Calculations on LiAs2O3Cl (Cm) with r²SCAN+rVV10 yield a calculated bandgap energy of 4.10 eV. With HSE06 hybrid DFT, we obtain for triclinic MoSCl (P-1, no. 2) a calculated bandgap energy of 1.28 eV. With r²SCAN+D4, we obtain for tetragonal Th2AlH4 (I4/mcm, no. 140) a calculated bandgap energy of 0.00 eV. With HSE06 hybrid DFT, we obtain for trigonal KBaBiCl6 (P-31c, no. 163) a calculated bandgap energy of 5.14 eV.